Simulation summary

r2SCAN+rVV10 predicts that the Cu(100) surface carrying 15.8 adsorbed oxygen atoms per nm², with no termination before adsorption (1.01 nm² cell) (remark: a rebuilt layer, which a real surface needn't reach; from a provisional projection; r2SCAN+rVV10's magnetism here may be an artefact) has a mean ICOHP of the intact back bonds to Cu before the modification (lifted surface Cu bonded to 2 O of the added atoms) of -1.09 eV and a mean ICOHP of the intact back bonds to Cu after the modification (lifted surface Cu bonded to 2 O of the added atoms) of -0.45 eV.